Relaxed structures from a DFT study of these cases:
- tricarbonyl(trimethylenemethane)ruthenium adsorbed on a full inhibitor layer of thiophene (bound by thiophene → C4H3S* + ½ H2; 4.7 per nm²) on bare Cu(111)
- the reaction [C4H3S]* + Ru(tmm)(CO)3 → [C4H3S]Ru(tmm)(CO)2* + CO (Ru(tmm)(CO)3 = tricarbonyl(trimethylenemethane)ruthenium) at a full inhibitor layer of thiophene (bound by thiophene → C4H3S* + ½ H2; 4.7 per nm²) on bare Cu(111)
- tricarbonyl(trimethylenemethane)ruthenium adsorbed on a full inhibitor layer of thiophene (bound by thiophene → C4H3S* + ½ H2; 4.7 per nm²), less one molecule per cell, on bare Cu(111)
- the reaction [C4H3S]* + Ru(tmm)(CO)3 → [C4H3S]Ru(tmm)(CO)2* + CO (Ru(tmm)(CO)3 = tricarbonyl(trimethylenemethane)ruthenium) at a full inhibitor layer of thiophene (bound by thiophene → C4H3S* + ½ H2; 4.7 per nm²), less one molecule per cell, on bare Cu(111)
- the reaction Ru(tmm)(CO)3 → Ru(tmm)(CO)2* + CO* (Ru(tmm)(CO)3 = tricarbonyl(trimethylenemethane)ruthenium) at a full inhibitor layer of thiophene (bound by thiophene → C4H3S* + ½ H2; 4.7 per nm²), less one molecule per cell, on bare Cu(111)

They can include metastable forms and reference structures, such as a clean host or a free molecule. Learned potentials proposed many of the starting structures, and made any amorphous part.

A slab (C31Cu108H24O3RuS6), relaxed in r2SCAN+rVV10 with the first 54 atoms held:
173
Lattice="13.0813 0 0 -6.5407 11.3288 0 0 0 27.5" pbc="T T F"
Cu 2.907 0 6
Cu 7.267 0 6
Cu 11.628 0 6
Cu 0.727 1.259 6
Cu 5.087 1.259 6
Cu 9.448 1.259 6
Cu -1.454 2.518 6
Cu 2.907 2.518 6
Cu 7.267 2.518 6
Cu 0.727 3.776 6
Cu 5.087 3.776 6
Cu 9.448 3.776 6
Cu -1.454 5.035 6
Cu 2.907 5.035 6
Cu 7.267 5.035 6
Cu -3.634 6.294 6
Cu 0.727 6.294 6
Cu 5.087 6.294 6
Cu -1.454 7.553 6
Cu 2.907 7.553 6
Cu 7.267 7.553 6
Cu -3.634 8.811 6
Cu 0.727 8.811 6
Cu 5.087 8.811 6
Cu -5.814 10.07 6
Cu -1.453 10.07 6
Cu 2.907 10.07 6
Cu 1.454 0 8.055
Cu 5.814 0 8.055
Cu 10.174 0 8.055
Cu -0.727 1.259 8.055
Cu 3.634 1.259 8.055
Cu 7.994 1.259 8.055
Cu 1.454 2.518 8.055
Cu 5.814 2.518 8.055
Cu 10.174 2.518 8.055
Cu -0.727 3.776 8.055
Cu 3.634 3.776 8.055
Cu 7.994 3.776 8.055
Cu -2.907 5.035 8.055
Cu 1.454 5.035 8.055
Cu 5.814 5.035 8.055
Cu -0.727 6.294 8.055
Cu 3.634 6.294 8.055
Cu 7.994 6.294 8.055
Cu -2.907 7.553 8.055
Cu 1.454 7.553 8.055
Cu 5.814 7.553 8.055
Cu -5.087 8.811 8.055
Cu -0.727 8.811 8.055
Cu 3.634 8.811 8.055
Cu -2.907 10.07 8.055
Cu 1.454 10.07 8.055
Cu 5.814 10.07 8.055
Cu 2.166 1.235 10.077
Cu 10.885 1.263 10.095
Cu -0.01 2.505 10.087
Cu 4.373 2.476 10.12
Cu 8.701 2.511 10.093
Cu -2.176 3.776 10.089
Cu 2.152 3.751 10.099
Cu 6.52 3.777 10.106
Cu 4.356 4.994 10.087
Cu 8.708 5.029 10.096
Cu -2.178 6.292 10.088
Cu 2.176 6.277 10.091
Cu 6.539 6.292 10.114
Cu 0.004 7.523 10.101
Cu 4.333 7.537 10.126
Cu 8.699 7.53 10.099
Cu -2.156 8.832 10.111
Cu 2.17 8.789 10.08
Cu 6.525 8.795 10.094
Cu -4.387 10.039 10.091
Cu 4.366 10.054 10.082
Cu -6.529 11.314 10.128
Cu -2.179 11.322 10.093
Cu 2.163 11.327 10.066
Cu 6.522 1.245 10.153
Cu 0.027 5.025 10.188
Cu -0.005 10.101 10.159
Cu 2.906 10.038 12.035
Cu -3.675 11.271 12.048
Cu 9.469 1.255 12.13
Cu 2.887 2.469 12.063
Cu 7.229 2.551 12.112
Cu 11.59 2.554 12.112
Cu 9.449 3.784 12.098
Cu 2.887 4.961 12.072
Cu 7.306 5.042 12.139
Cu -1.461 5.055 12.133
Cu 5.056 6.243 12.074
Cu -3.616 6.284 12.125
Cu -1.454 7.559 12.119
Cu -3.605 8.772 12.064
Cu 0.689 8.839 12.078
Cu 5.035 8.812 12.15
Cu 5.069 11.322 12.08
Cu 0.723 1.236 12.171
Cu 5.025 3.689 12.191
Cu 2.863 7.519 12.192
Cu 7.274 7.549 12.192
Cu 7.23 10.038 12.203
Cu 7.378 0.037 12.285
Cu 5.067 1.178 12.294
Cu 0.684 3.709 12.274
Cu 0.733 6.292 12.284
Cu -1.473 10.085 12.285
C 6.793 8.523 13.831
C 8.708 0.716 13.876
C 0.428 2.217 13.873
C 1.797 6.971 13.886
C -1.886 11.324 13.942
C 5.317 3.759 14.086
H 2.526 0.433 14.245
S 6.349 5.09 14.467
H 1.005 8.916 14.478
H -4.524 9.595 14.513
H 3.036 10.154 14.522
S 12.034 1.661 14.639
S 5.217 8.296 14.575
C 3.477 0.147 14.689
H 2.27 3.033 14.693
C 7.516 9.36 14.686
S 8.262 2.152 14.761
S 2.645 5.748 14.79
C 1.526 8.013 14.778
C 2.663 11.131 14.807
C 1.27 2.667 14.889
C -2.226 6.383 14.907
H 8.71 6.731 14.936
H 9.222 4.958 15.019
H -2.667 8.508 15.046
C 9.493 6.002 15.121
S -0.626 10.975 15.094
H -1.491 4.368 15.226
C -1.921 7.742 15.22
H -0.889 8.061 15.201
H 4.364 2.254 15.319
C 4.998 3.127 15.27
C -1.255 5.421 15.323
H -0.205 5.686 15.3
C 6.82 9.809 15.835
C 5.544 9.326 15.905
C 9.181 0.239 16.145
C 1.982 7.817 16.097
C -2.939 11.292 16.081
C -0.531 2.057 16.222
C 0.735 2.585 16.194
C 6.401 4.776 16.159
C 8.685 1.515 16.283
C 2.622 6.61 16.261
C 5.597 3.696 16.424
C -1.65 11 16.453
H -5.828 10.444 16.595
H 4.81 9.474 16.682
H 2.782 0.069 16.78
H 6.963 5.398 16.839
H 1.83 8.528 16.9
Ru -2.398 6.435 16.984
H 2.978 10.973 16.986
H 11.913 1.876 17.076
H 1.269 2.904 17.082
H 8.564 2.094 17.187
H 3.067 6.203 17.156
H 5.443 3.309 17.425
H -1.268 10.814 17.446
C -3.612 7.683 17.774
C 10.191 4.86 17.941
C -0.891 6.892 18.066
O -4.317 8.477 18.204
O 9.901 3.893 18.486
O 0.019 7.162 18.708

A slab (C24Cu108H18S6), relaxed in r2SCAN+rVV10 with the first 54 atoms held:
156
Lattice="13.0813 0 0 -6.5407 11.3288 0 0 0 25" pbc="T T F"
Cu 2.907 0 6
Cu 7.267 0 6
Cu 11.628 0 6
Cu 0.727 1.259 6
Cu 5.087 1.259 6
Cu 9.448 1.259 6
Cu -1.454 2.518 6
Cu 2.907 2.518 6
Cu 7.267 2.518 6
Cu 0.727 3.776 6
Cu 5.087 3.776 6
Cu 9.448 3.776 6
Cu -1.454 5.035 6
Cu 2.907 5.035 6
Cu 7.267 5.035 6
Cu -3.634 6.294 6
Cu 0.727 6.294 6
Cu 5.087 6.294 6
Cu -1.454 7.553 6
Cu 2.907 7.553 6
Cu 7.267 7.553 6
Cu -3.634 8.811 6
Cu 0.727 8.811 6
Cu 5.087 8.811 6
Cu -5.814 10.07 6
Cu -1.453 10.07 6
Cu 2.907 10.07 6
Cu 1.454 0 8.056
Cu 5.814 0 8.056
Cu 10.174 0 8.056
Cu -0.727 1.259 8.056
Cu 3.634 1.259 8.056
Cu 7.994 1.259 8.056
Cu 1.454 2.518 8.056
Cu 5.814 2.518 8.056
Cu 10.174 2.518 8.056
Cu -0.727 3.776 8.056
Cu 3.634 3.776 8.056
Cu 7.994 3.776 8.056
Cu -2.907 5.035 8.056
Cu 1.454 5.035 8.056
Cu 5.814 5.035 8.056
Cu -0.727 6.294 8.056
Cu 3.634 6.294 8.056
Cu 7.994 6.294 8.056
Cu -2.907 7.553 8.056
Cu 1.454 7.553 8.056
Cu 5.814 7.553 8.056
Cu -5.087 8.811 8.056
Cu -0.727 8.811 8.056
Cu 3.634 8.811 8.056
Cu -2.907 10.07 8.056
Cu 1.454 10.07 8.056
Cu 5.814 10.07 8.056
Cu 6.515 1.249 10.099
Cu 2.184 1.256 10.081
Cu 10.91 1.274 10.148
Cu -0.03 2.511 10.083
Cu 4.359 2.498 10.1
Cu 8.733 2.481 10.102
Cu 2.182 3.745 10.093
Cu 6.523 3.761 10.081
Cu 10.897 3.77 10.094
Cu 0 5.046 10.131
Cu 4.359 5.014 10.083
Cu 8.715 5.031 10.063
Cu -2.175 6.273 10.134
Cu 2.178 6.285 10.078
Cu 6.54 6.308 10.084
Cu -0.01 7.525 10.115
Cu 4.335 7.563 10.131
Cu 8.7 7.567 10.138
Cu -2.188 8.788 10.077
Cu 2.195 8.809 10.098
Cu 6.53 8.802 10.112
Cu -4.37 10.042 10.097
Cu -0.015 10.048 10.091
Cu -2.17 11.306 10.113
Cu 2.191 11.32 10.099
Cu 6.506 11.306 10.123
Cu 4.367 10.051 10.153
Cu 0.719 1.258 12.075
Cu 7.268 2.499 12.081
Cu 0.776 3.741 12.073
Cu 9.384 3.795 12.071
Cu 2.918 4.977 12.076
Cu 7.249 5.018 12.08
Cu 5.063 6.24 12.058
Cu 9.398 6.263 12.092
Cu 0.722 8.825 12.064
Cu -5.797 10.098 12.136
Cu -3.66 11.322 12.056
Cu 0.68 11.322 12.074
Cu 11.6 0.025 12.221
Cu 5.058 1.221 12.221
Cu 9.436 1.294 12.21
Cu 2.924 2.499 12.198
Cu -1.43 2.595 12.237
Cu 5.101 3.77 12.152
Cu -1.451 5.026 12.225
Cu 0.771 6.276 12.218
Cu -1.439 7.533 12.164
Cu 2.876 7.534 12.201
Cu 7.255 7.53 12.21
Cu -3.618 8.823 12.191
Cu -1.45 10.016 12.165
Cu 2.902 10.034 12.152
Cu 5.092 8.765 12.252
C -2.507 8.824 13.841
C 10.047 0.408 13.851
C 4.378 2.073 13.877
C -1.429 3.806 13.897
C 1.901 6.91 13.862
C 6.176 8.408 13.866
H 2.447 1.288 14.528
H 6.004 6.318 14.478
S 2.344 10.578 14.489
H 0.645 4.036 14.552
S -2.489 7.259 14.621
H 0.338 8.234 14.608
S 7.016 9.758 14.605
H -2.064 10.827 14.596
H 11.862 1.245 14.711
S 5.559 3.079 14.697
S 2.976 5.798 14.677
C 6.444 7.291 14.672
C 11.04 0.548 14.82
C 3.303 1.916 14.761
S 10.151 3.785 14.787
C -0.404 3.984 14.834
C 1.1 7.497 14.841
C -2.114 9.763 14.8
C 7.28 7.533 15.788
C 7.696 8.834 15.874
C 3.224 10.278 15.933
C 3.43 2.591 15.997
C 4.338 11.069 15.972
C 4.612 3.275 16.114
C -1.97 7.864 16.133
C -1.806 9.225 16.071
C -0.827 4.102 16.173
C 2.349 6.123 16.235
C 1.35 7.06 16.16
C -2.192 4.018 16.308
H 7.563 6.77 16.502
H -4.736 9.286 16.608
H 2.866 9.573 16.668
H 2.678 2.558 16.776
H 5.033 11.071 16.802
H -1.482 9.829 16.91
H 4.975 3.846 16.956
H -0.149 4.25 17.005
H -1.812 7.199 16.97
H 0.811 7.428 17.024
H 2.751 5.639 17.113
H 10.305 4.058 17.216

A slab (C31Cu108H24O3RuS6), relaxed in r2SCAN+rVV10 with the first 54 atoms held:
173
Lattice="13.0813 0 0 -6.5407 11.3288 0 0 0 27.5" pbc="T T F"
Cu 2.907 0 6
Cu 7.267 0 6
Cu 11.628 0 6
Cu 0.727 1.259 6
Cu 5.087 1.259 6
Cu 9.448 1.259 6
Cu -1.454 2.518 6
Cu 2.907 2.518 6
Cu 7.267 2.518 6
Cu 0.727 3.776 6
Cu 5.087 3.776 6
Cu 9.448 3.776 6
Cu -1.454 5.035 6
Cu 2.907 5.035 6
Cu 7.267 5.035 6
Cu -3.634 6.294 6
Cu 0.727 6.294 6
Cu 5.087 6.294 6
Cu -1.454 7.553 6
Cu 2.907 7.553 6
Cu 7.267 7.553 6
Cu -3.634 8.811 6
Cu 0.727 8.811 6
Cu 5.087 8.811 6
Cu -5.814 10.07 6
Cu -1.453 10.07 6
Cu 2.907 10.07 6
Cu 1.454 0 8.055
Cu 5.814 0 8.055
Cu 10.174 0 8.055
Cu -0.727 1.259 8.055
Cu 3.634 1.259 8.055
Cu 7.994 1.259 8.055
Cu 1.454 2.518 8.055
Cu 5.814 2.518 8.055
Cu 10.174 2.518 8.055
Cu -0.727 3.776 8.055
Cu 3.634 3.776 8.055
Cu 7.994 3.776 8.055
Cu -2.907 5.035 8.055
Cu 1.454 5.035 8.055
Cu 5.814 5.035 8.055
Cu -0.727 6.294 8.055
Cu 3.634 6.294 8.055
Cu 7.994 6.294 8.055
Cu -2.907 7.553 8.055
Cu 1.454 7.553 8.055
Cu 5.814 7.553 8.055
Cu -5.087 8.811 8.055
Cu -0.727 8.811 8.055
Cu 3.634 8.811 8.055
Cu -2.907 10.07 8.055
Cu 1.454 10.07 8.055
Cu 5.814 10.07 8.055
Cu 8.728 0 10.108
Cu 6.502 1.25 10.13
Cu 2.177 1.257 10.064
Cu -0.02 2.517 10.083
Cu 4.355 2.491 10.122
Cu 8.734 2.471 10.121
Cu 2.191 3.747 10.106
Cu 6.53 3.752 10.084
Cu 10.897 3.776 10.091
Cu 4.384 5.042 10.126
Cu 8.718 5.025 10.07
Cu 0.005 5.053 10.124
Cu -2.166 6.287 10.132
Cu 2.174 6.281 10.083
Cu 6.533 6.28 10.075
Cu -0.021 7.537 10.134
Cu 4.333 7.521 10.14
Cu 8.707 7.551 10.111
Cu -2.185 8.801 10.071
Cu 2.187 8.803 10.095
Cu 6.531 8.78 10.085
Cu -4.364 10.038 10.08
Cu 0.001 10.046 10.099
Cu 4.357 10.071 10.095
Cu -2.172 11.324 10.111
Cu 6.504 11.316 10.097
Cu 10.909 1.282 10.156
Cu -3.674 11.281 12.02
Cu 7.246 0.003 12.104
Cu 0.71 1.239 12.055
Cu 7.264 2.483 12.125
Cu 0.787 3.757 12.082
Cu 5.111 3.758 12.128
Cu 9.4 3.764 12.088
Cu 2.95 4.995 12.084
Cu 7.267 4.972 12.079
Cu 9.423 6.236 12.083
Cu 0.737 8.832 12.123
Cu 5.06 8.821 12.087
Cu 2.904 10.04 12.122
Cu 7.242 10.048 12.072
Cu -1.432 10.057 12.114
Cu 11.631 0.005 12.212
Cu 2.903 2.486 12.203
Cu -1.399 2.612 12.22
Cu -1.448 5.054 12.192
Cu 0.757 6.292 12.205
Cu 2.876 7.548 12.195
Cu 7.283 7.492 12.153
Cu -1.488 7.601 12.2
Cu -3.65 8.813 12.174
Cu 9.479 1.271 12.277
Cu 5.124 6.298 12.258
Cu 5.061 1.231 12.357
C 6.365 6.969 13.838
C -2.574 8.556 13.835
C 10.347 0.377 13.861
C 3.939 1.697 13.944
C -1.303 3.895 13.858
C 1.595 7.093 13.855
H 2.209 0.346 14.05
C 2.678 1.272 14.391
H 0.723 4.413 14.499
H 12.149 1.355 14.608
H 6.819 4.975 14.593
H -0.089 8.28 14.577
S 5.998 8.471 14.648
S 2.753 10.509 14.588
H -2.074 10.562 14.558
S 2.917 6.32 14.705
S -2.877 7.065 14.681
C 11.377 0.614 14.78
S 10.301 3.682 14.753
C -0.304 4.216 14.785
C 6.57 6.005 14.825
C 0.813 7.731 14.821
C -2.29 9.527 14.804
H 6.6 0.621 14.879
H 7.521 2.898 15.006
S 4.38 3.044 15.014
C 2.079 2.022 15.444
H 1.111 1.788 15.866
C 2.87 3.034 15.877
C 6.68 0.558 15.961
C 3.678 10.354 16.018
C 4.758 11.197 15.978
C 7.568 2.8 16.088
C -0.732 4.285 16.125
C 6.418 6.468 16.149
C -2.321 9.065 16.135
C 1.263 7.59 16.15
C -2.63 7.73 16.232
C 6.089 7.799 16.218
C -2.073 4.015 16.269
C 2.412 6.844 16.253
H -0.004 10.902 16.389
C 7.51 1.492 16.648
H 8.087 3.586 16.622
H 2.69 3.741 16.673
H 3.364 9.689 16.808
H 5.467 11.296 16.792
Ru 5.605 2.217 17.013
H -0.077 4.536 16.951
H 6.555 5.846 17.023
H 0.748 8.019 17.001
H -2.144 9.698 16.995
H 2.98 6.595 17.138
H -2.719 7.122 17.12
H 5.937 8.404 17.099
H 10.432 3.977 17.182
C 4.28 1.147 17.811
C 7.357 1.466 18.078
C 5.24 3.726 18.085
O 3.51 0.461 18.326
H 7.2 0.511 18.566
H 7.864 2.217 18.672
C 0.955 2.424 18.729
O 0.338 1.483 18.785
O 5.042 4.61 18.801

A slab (C30Cu108H24O2RuS6), relaxed in r2SCAN+rVV10 with the first 54 atoms held:
171
Lattice="13.0813 0 0 -6.5407 11.3288 0 0 0 27.5" pbc="T T F"
Cu 2.907 0 6
Cu 7.267 0 6
Cu 11.628 0 6
Cu 0.727 1.259 6
Cu 5.087 1.259 6
Cu 9.448 1.259 6
Cu -1.454 2.518 6
Cu 2.907 2.518 6
Cu 7.267 2.518 6
Cu 0.727 3.776 6
Cu 5.087 3.776 6
Cu 9.448 3.776 6
Cu -1.454 5.035 6
Cu 2.907 5.035 6
Cu 7.267 5.035 6
Cu -3.634 6.294 6
Cu 0.727 6.294 6
Cu 5.087 6.294 6
Cu -1.454 7.553 6
Cu 2.907 7.553 6
Cu 7.267 7.553 6
Cu -3.634 8.811 6
Cu 0.727 8.811 6
Cu 5.087 8.811 6
Cu -5.814 10.07 6
Cu -1.453 10.07 6
Cu 2.907 10.07 6
Cu 1.454 0 8.055
Cu 5.814 0 8.055
Cu 10.174 0 8.055
Cu -0.727 1.259 8.055
Cu 3.634 1.259 8.055
Cu 7.994 1.259 8.055
Cu 1.454 2.518 8.055
Cu 5.814 2.518 8.055
Cu 10.174 2.518 8.055
Cu -0.727 3.776 8.055
Cu 3.634 3.776 8.055
Cu 7.994 3.776 8.055
Cu -2.907 5.035 8.055
Cu 1.454 5.035 8.055
Cu 5.814 5.035 8.055
Cu -0.727 6.294 8.055
Cu 3.634 6.294 8.055
Cu 7.994 6.294 8.055
Cu -2.907 7.553 8.055
Cu 1.454 7.553 8.055
Cu 5.814 7.553 8.055
Cu -5.087 8.811 8.055
Cu -0.727 8.811 8.055
Cu 3.634 8.811 8.055
Cu -2.907 10.07 8.055
Cu 1.454 10.07 8.055
Cu 5.814 10.07 8.055
Cu 13.038 0 10.093
Cu 6.5 1.235 10.131
Cu 2.185 1.264 10.076
Cu -0.029 2.523 10.088
Cu 4.362 2.49 10.136
Cu 8.726 2.467 10.118
Cu 6.527 3.745 10.091
Cu 2.203 3.752 10.099
Cu 10.891 3.765 10.084
Cu 4.393 5.036 10.134
Cu 8.723 5.036 10.089
Cu 0.003 5.056 10.109
Cu -2.188 6.269 10.101
Cu 2.179 6.282 10.088
Cu 6.538 6.279 10.078
Cu 0.008 7.543 10.076
Cu 4.354 7.532 10.12
Cu 8.704 7.548 10.113
Cu -2.193 8.803 10.068
Cu 2.175 8.802 10.095
Cu 6.537 8.793 10.087
Cu -4.375 10.063 10.056
Cu 4.362 10.068 10.099
Cu -2.161 11.305 10.149
Cu 2.172 11.326 10.108
Cu 10.9 1.28 10.152
Cu -0.032 10.017 10.177
Cu -1.425 7.524 12.024
Cu -3.696 11.313 12.04
Cu 0.7 1.271 12.058
Cu 7.266 2.463 12.118
Cu 0.789 3.775 12.059
Cu 9.391 3.755 12.081
Cu -1.459 5.025 12.147
Cu 2.944 5.028 12.085
Cu 7.273 4.974 12.077
Cu 2.942 7.545 12.14
Cu 7.265 7.514 12.143
Cu 5.074 8.832 12.12
Cu -3.702 8.859 12.089
Cu 2.893 10.033 12.086
Cu 7.225 10.1 12.07
Cu 0.668 11.288 12.12
Cu 11.617 0.03 12.218
Cu 2.902 2.522 12.213
Cu 5.117 3.772 12.17
Cu 0.725 6.294 12.189
Cu 5.13 6.305 12.24
Cu 9.426 6.271 12.157
Cu 0.759 8.774 12.211
Cu 5.043 1.206 12.348
Cu 9.471 1.248 12.281
Cu -1.432 2.618 12.254
Cu -1.519 9.958 12.327
C 1.171 7.321 13.844
C -2.699 8.985 13.825
C 10.44 0.405 13.886
C 4.068 1.886 13.949
C -1.437 3.972 13.867
C 6.388 7.273 13.866
H 2.112 0.929 14.191
S -2.88 7.278 14.251
H 0.649 4.32 14.409
H 7.294 1.309 14.525
C 2.777 1.739 14.481
H 6.55 5.244 14.63
S 2.631 6.676 14.579
S 6.03 8.795 14.644
S 2.898 10.485 14.591
H 12.054 1.608 14.728
C -0.381 4.239 14.745
H -0.434 8.547 14.669
S 10.186 3.967 14.825
C 6.313 6.28 14.84
C 0.505 8.038 14.839
C 11.321 0.828 14.887
S 4.8 3.22 14.878
C -3.118 9.7 14.944
H -3.098 10.779 14.971
H 5.433 0.038 15.45
C 7.658 1.476 15.537
C 2.404 2.636 15.527
H 8.664 1.869 15.613
C 3.378 3.529 15.827
C -3.54 7.575 15.806
H 1.449 2.592 16.032
C -3.578 8.925 16.033
C 11.166 0.184 16.134
C -0.742 4.416 16.095
C 5.943 6.738 16.126
C 2.319 7.358 16.121
C 1.143 8.059 16.099
C 3.635 10.564 16.128
C 5.751 8.092 16.179
C -2.094 4.29 16.3
C 5.807 0.225 16.448
H -3.854 6.763 16.443
C 7.155 0.65 16.585
H 3.383 4.308 16.573
Ru 6.158 2.438 16.847
H -0.037 4.644 16.884
H 3.001 7.204 16.944
H 3.276 9.955 16.942
H 11.753 0.429 17.011
H 5.845 6.096 16.992
H 0.734 8.575 16.961
H 5.501 8.699 17.035
H -3.948 9.354 16.957
C 7.218 3.935 17.203
H 10.437 4.379 17.224
H -1.214 11.021 17.261
O 8.004 4.727 17.511
C 7.517 1.105 17.902
H 8.508 1.517 18.05
C 4.906 2.666 18.253
H 7.076 0.616 18.764
O 4.213 2.734 19.17

A slab (C31Cu108H24O3RuS6), relaxed in r2SCAN+rVV10 with the first 54 atoms held:
173
Lattice="13.0813 0 0 -6.5407 11.3288 0 0 0 27.5" pbc="T T F"
Cu 2.907 0 6
Cu 7.267 0 6
Cu 11.628 0 6
Cu 0.727 1.259 6
Cu 5.087 1.259 6
Cu 9.448 1.259 6
Cu -1.454 2.518 6
Cu 2.907 2.518 6
Cu 7.267 2.518 6
Cu 0.727 3.776 6
Cu 5.087 3.776 6
Cu 9.448 3.776 6
Cu -1.454 5.035 6
Cu 2.907 5.035 6
Cu 7.267 5.035 6
Cu -3.634 6.294 6
Cu 0.727 6.294 6
Cu 5.087 6.294 6
Cu -1.454 7.553 6
Cu 2.907 7.553 6
Cu 7.267 7.553 6
Cu -3.634 8.811 6
Cu 0.727 8.811 6
Cu 5.087 8.811 6
Cu -5.814 10.07 6
Cu -1.453 10.07 6
Cu 2.907 10.07 6
Cu 1.454 0 8.055
Cu 5.814 0 8.055
Cu 10.174 0 8.055
Cu -0.727 1.259 8.055
Cu 3.634 1.259 8.055
Cu 7.994 1.259 8.055
Cu 1.454 2.518 8.055
Cu 5.814 2.518 8.055
Cu 10.174 2.518 8.055
Cu -0.727 3.776 8.055
Cu 3.634 3.776 8.055
Cu 7.994 3.776 8.055
Cu -2.907 5.035 8.055
Cu 1.454 5.035 8.055
Cu 5.814 5.035 8.055
Cu -0.727 6.294 8.055
Cu 3.634 6.294 8.055
Cu 7.994 6.294 8.055
Cu -2.907 7.553 8.055
Cu 1.454 7.553 8.055
Cu 5.814 7.553 8.055
Cu -5.087 8.811 8.055
Cu -0.727 8.811 8.055
Cu 3.634 8.811 8.055
Cu -2.907 10.07 8.055
Cu 1.454 10.07 8.055
Cu 5.814 10.07 8.055
Cu 2.165 1.236 10.062
Cu 6.523 1.25 10.099
Cu 10.912 1.276 10.131
Cu -0.026 2.507 10.09
Cu 4.353 2.501 10.087
Cu 8.719 2.478 10.115
Cu 6.513 3.747 10.095
Cu 2.173 3.767 10.063
Cu 10.903 3.769 10.085
Cu 0.002 5.048 10.132
Cu 8.711 5.032 10.054
Cu -2.169 6.274 10.122
Cu 2.183 6.285 10.081
Cu 6.528 6.298 10.093
Cu -0.009 7.526 10.114
Cu 8.702 7.564 10.12
Cu -2.19 8.795 10.081
Cu 2.2 8.798 10.103
Cu 6.529 8.795 10.113
Cu -4.36 10.039 10.1
Cu -0.02 10.046 10.083
Cu 4.359 10.058 10.121
Cu -2.179 11.322 10.141
Cu 2.185 11.321 10.095
Cu 6.5 11.318 10.11
Cu 4.39 5.032 10.156
Cu 4.344 7.532 10.168
Cu 7.261 4.978 12.038
Cu 2.86 0.011 12.095
Cu 0.708 1.244 12.109
Cu 2.846 2.479 12.063
Cu 7.298 2.456 12.14
Cu 0.76 3.748 12.079
Cu 9.403 3.791 12.055
Cu 2.898 4.97 12.07
Cu 9.426 6.257 12.057
Cu 0.714 8.829 12.06
Cu 2.891 10.04 12.144
Cu -5.821 10.097 12.104
Cu 0.688 11.299 12.073
Cu 11.61 0.018 12.218
Cu 5.054 1.247 12.222
Cu 9.482 1.275 12.187
Cu -1.423 2.592 12.236
Cu 5.035 3.723 12.214
Cu -1.449 5.03 12.217
Cu 0.755 6.282 12.23
Cu 2.859 7.519 12.215
Cu 7.287 7.548 12.174
Cu -1.447 7.561 12.157
Cu -3.637 8.826 12.211
Cu 5.081 8.84 12.165
Cu -1.46 10.047 12.169
Cu 5.107 6.224 12.261
C 10.116 0.401 13.85
C 5.955 7.056 13.828
C -2.51 8.732 13.845
C 5.191 2.711 13.884
C -1.467 3.793 13.892
C 1.872 6.863 13.879
H 7.911 6.193 14.315
C 7.222 7.026 14.436
S 5.094 8.418 14.539
S 2.271 10.79 14.549
H 3.333 1.86 14.638
S 6.8 2.795 14.57
H 0.575 4.045 14.62
H 0.51 8.415 14.584
H -2.308 10.78 14.564
H 11.95 1.195 14.717
S 10.079 3.808 14.72
S 2.809 5.658 14.738
S -2.319 7.193 14.653
C 4.395 2.023 14.8
C 1.18 7.6 14.843
C -2.232 9.724 14.791
C 11.053 0.604 14.864
C -0.483 4.009 14.861
C 7.477 8.078 15.364
C 6.422 8.924 15.513
H -4.666 8.195 15.894
C 5.076 1.556 15.954
C 6.41 1.864 15.958
C 10.725 0.024 16.11
C -1.887 9.248 16.077
C 2.993 10.675 16.099
C -0.961 4.19 16.176
C 1.403 7.205 16.177
C -1.897 7.879 16.162
H 6.338 9.785 16.157
C -2.331 4.115 16.259
H 5.689 5.864 16.308
C 2.268 6.144 16.281
H 7.152 1.645 16.711
H 4.587 1.015 16.756
H 4.915 4.278 16.823
H -1.647 9.895 16.912
H 2.517 10.139 16.906
H 11.341 0.115 16.997
H -0.316 4.366 17.029
H -1.67 7.25 17.009
H 0.945 7.685 17.033
H 10.123 4.207 17.134
C 5.607 5.081 17.053
H 2.623 5.656 17.176
H 7.652 6.724 17.544
C 6.731 4.791 17.886
C 7.522 5.922 18.259
O 4.568 8.675 18.41
C 4.908 7.621 18.701
H 5.794 3.041 18.76
C 6.479 3.859 18.944
H 8.313 5.786 18.987
Ru 5.467 5.847 19.158
C 3.734 5.159 19.559
H 7.254 3.68 19.679
O 2.7 4.712 19.773
C 6.004 6.218 20.958
O 6.361 6.422 22.026
